DFT results

At the HSEsol level, wolframite-type GaNbO4 shows a theoretical band gap of 4.8 eV.

At the r2SCAN meta-GGA level, Np2Se4S (P21/m) shows a volume of 23 Å³/atom.